Computed values

| Compound | Symmetry | Case | Method | Remark | Result |
|---|---|---|---|---|---|
| Y3Ru3Ga8 | C2/m | Pt substituting for Ru (4-fold site), 1 in 6 | SG4 | - | density of states within about 0.4 eV of the Fermi level 0.506 states/eV per atom |
| orthorhombic BaY2NiO5 | Immm | (100) surface, 7.5 Å film | HISS | not the ground state | ionization potential 5.24 eV |
| monoclinic Ti2TeSe6 | C2/m | nanosheet, 3 layers | r2SCAN+D3(BJ)+SOC | doubtful: the gap is so narrow that the bands may be crossed or inverted | calculated band gap 0.13 eV |
| orthorhombic Ca8Mg3Zn3 | Amm2 | - | r2SCAN | - | mean distance from Zn to its 12 nearest neighbours 3.347 Å |
| half-Heusler ZrNiGe | F-43m | (110) surface, 4.1 Å film | r2SCAN | - | mean distance to the nearest neighbour 2.380 Å; distance between the film's outermost nuclei 2.084 Å; shortest distance between two atoms 2.319 Å |
| trigonal Pd2TeSe6 | P-31m | - | PBEsol | doubtful: it relaxed to a cell whose proportions differ from the given one's by over 8% | density of states within about 0.2 eV of the Fermi level 0.459 states/eV per atom; shear modulus (Hill average) 28.63 GPa; Young's modulus (Hill average) 76.34 GPa; elastic constant C11 127.7 GPa; elastic constant C12 52.41 GPa; elastic constant C13 65.15 GPa |
| V2Mo2Al3 | R-3m | W substituting for Mo, 1 in 8 | LDA | - | density of states within about 0.4 eV of the Fermi level 0.640 states/eV per atom |
| tetragonal La8Sb5Te | I-4 | neutral vacant La site (site 1 of 2), 28-atom cell | r2SCAN | - | mean outward shift of the defect site's first shell of neighbours -0.018 Å; largest shift of a host atom 0.354 Å |
| trigonal Ag7Cu2 | P-3m1 | (10-10) surface, 9.8 Å film | HISS | - | density of states within about 0.2 eV of the Fermi level 0.236 states/eV per atom |
| orthorhombic La2AuCu | Pmn2_1 | - | TM | - | density of states within about 0.2 eV of the Fermi level 0.723 states/eV per atom |
| Ti2Co2Cu | P4/mbm | - | PET-OMat-S (machine-learned potential) | - | elastic constant C44 58.08 GPa; Poisson's ratio (Hill average) 0.346; longitudinal speed of sound in a polycrystal 5.674 km/s; transverse speed of sound in a polycrystal 2.751 km/s; elastic Debye temperature 388.9 K |
| K3H2F | P-3m1 | - | HSE06 | - | calculated band gap 4.63 eV |
| tetragonal Ti6IrCo | I4/mmm | (100) surface, 8.5 Å film | PET-OMat-S (machine-learned potential) | - | surface energy 1.65 J/m2 |
| Se2S | P21 | neutral Se vacancy (site 2 of 2), 48-atom cell, S-rich | rVV10 | - | formation energy 1.29 eV |
| CaMgF4 | - | (001)-oriented slab, about 8 Å thick (on the ordered crystal's own axes), with Cl for the outermost F | HSE06 | - | electron affinity 1.79 eV |
| rhombohedral InGa3N2As2 | R3m | P-on-N substitution (next to 3 Ga and 1 In), 1 in 8 | HISS | - | calculated gap between filled and empty levels 0.053 eV |
| AuCu6In | P-6m2 | - | r2SCAN | - | density of states within about 0.4 eV of the Fermi level 0.257 states/eV per atom |
| orthorhombic In5GaP4Sb2 | C222 | neutral vacant In site (site 3 of 3), 24-atom cell | HSE06 | - | calculated widest gap near the Fermi level 0.539 eV; calculated gap between filled and empty levels 0.000 eV |
| orthorhombic sodium iodate | Pnma | (100) surface, 12.8 Å film | HSE06 | - | ionization potential 7.90 eV |
| HfSeH2 | R3m | neutral H vacancy (site 1 of 2), 32-atom cell, from the pure elements | BLYP | doubtful: it includes the strain energy of another functional's geometry | formation energy 0.49 eV |
| D022 TaPd3 | I4/mmm | Pb substituting for Ta, 1 in 9 | r2SCAN | - | substitution energy 1.05 eV |
| monoclinic TaSn2S4Se2 | C2/m | - | r2SCAN+D3(BJ)-ATM | - | density of states within about 0.2 eV of the Fermi level 0.197 states/eV per atom |
| monoclinic Ga4N2PAs | Cm | neutral As self-interstitial, 32-atom cell, from the pure elements | optPBE-vdW | doubtful: it includes the strain energy of another functional's geometry | formation energy 3.37 eV |
| triclinic Zn2Lu2AlGaSe2Te6 | P1 | - | HSE12 | - | calculated band gap 1.90 eV |